CaTiTaIr₂ (space group I4̄m2, tetragonal) was studied in r2SCAN meta-GGA, where its incompressibility equals 153 GPa.

SnSe3 (space group P21/m) was studied in r2SCAN+rVV10, where its worst-axis resistivity scaling figure of merit ρ0 × λ equals 209 ×10⁻¹⁶ Ω m².

ScP₂Se₆ (space group R3, rhombohedral) was studied in HSE06 hybrid DFT, where its calculated Eg (one spin channel) equals 2.63 eV.

Within r2SCAN+rVV10, YAg₂Cl₅ (space group C2/c, monoclinic) is found to have a distance to the convex hull of 34 meV per atom, an atomisation energy per atom of 3.81 eV per atom and a crystallographic density Dx of 4.00 g/cm3.

Within r2SCAN meta-GGA, SrRh₄Sn₂ (space group P4₂/mnm, tetragonal) is found to have a reflectivity at 450 nm of 59 %, a reflectivity at 550 nm of 58 %, a reflectivity at 633 nm of 58 % and a reflectivity at 650 nm of 59 %.

Within r2SCAN meta-GGA, TaNiPd (space group Cmcm) is found to have an imaginary dielectric function ε2 (interband only) at 3 eV of 20 and an imaginary dielectric function ε2 (interband only) at 5 eV of 12.

Within r2SCAN+rVV10, Sr₄SnSe₅ (space group I4, tetragonal) is found to have an elastic constant C11 of 101 GPa, an elastic constant C12 of 24.4 GPa, an elastic constant C13 of 12.8 GPa, an elastic constant C33 of 102 GPa, an elastic constant C44 of 18.6 GPa and an elastic constant C66 of 30.1 GPa.

Within r2SCAN+U shifted to the HSE06 gap, CaCr₂F₁₀ (space group C2, monoclinic) is found to have a refractive index along the c axis at 589 nm of 1.46, a b-axis refractive index at 589 nm of 1.61 and a refractive index at 589 nm normal to the bc plane of 1.64.